Calculated properties

r2SCAN+rVV10 run on Rb3Ni6S8 in Amm2 finished: V/N = 22.6 Å3/atom
DFT-HSE06 run on stannite Cu2HgSnSe4 in I-42m, #121 finished: calculated bandgap = 0.32 eV [expt.: band gap = 0.17 eV (stannite, 300 K, direct)]
DFT-r2SCAN run on Ba4Mo9S22 in P-1, #2 finished: magnetic moment per atom = 0.00 μB/atom
DFT-HSE06 run on monoclinic Rb2KScF6 finished: magnetic moment per atom = 0.00 μB/atom